DFT results

orthorhombic Ni<sub>2</sub>CoMn (No. 47), -2.4% uniaxial deformation along [100]
functional: DFT (PBEsol)
longest Co bond length in the first coordination shell: 2.465 Å
mean transverse normal strain: 0.563 %